Simulation summary

## diamond cubic Si in Fd-3m, carbon interstitial next to the oxygen interstitial, charge +1, spin 1/2, about Cs symmetry, nucleus: Si with 1 O at 1.77 Å, 1 C at 1.82 Å and 3 Si at 2.32 to 2.59 Å, 1.82 Å from the atom with the most spin, mean of 2 alike
DD-PBE0 on HSE06 geometries results
remark: sensitive to the k-mesh; rough, as it's sensitive to the k-mesh; the isotropic part lacks core polarization
²⁹Si isotropic hyperfine coupling constant: 29.4 MHz
²⁹Si anisotropic HFCC A_aniso (A∥ = A_iso + 2A_aniso): 0.45 MHz